[LDA on r2SCAN+rVV10 geometries] vacuum-separated ZrO2 (111) slab containing 5 cation planes and constructed from the non-centrosymmetric orthorhombic structure (space group Pca2_1), polar c axis, F⁻ adsorption on the positive face and H⁺ adsorption on the negative face, 1 of each per 46 Å² surface cell (remark: not checked against measurements): surface energy γ (mean of both faces, relative to the crystal and free HF at 0 K) = 1.0 J/m^2, E_rel w.r.t. monoclinic P21/c bulk and HF(g) at 0 K = 333.6 meV per cation, parent bulk phase energy with the monoclinic (P21/c) bulk set to zero = 40.1 meV per cation, HF adsorption energy per pair of charges placed on the faces, relative to the clean slab (negative if exothermic) = -2.891 eV
[one-shot HSE06 on r2SCAN+rVV10 orbitals and geometries] free-standing HfO2 slab (parent phase: non-polar orthorhombic Pbcn, orientation: (100), cation layers: 6), hkl in the 4.9 × 5.7 × 5.2 Å cell setting, 1 H2O/30 Å² adsorbed on each face (remark: the same calculation in r2SCAN+rVV10 missed its lab check): surface energy γ (mean of both faces, relative to the crystal and free H2O at 0 K) = 0.9 J/m^2, adsorption energy per H2O relative to the bare film (negative if favorable) = -1.929 eV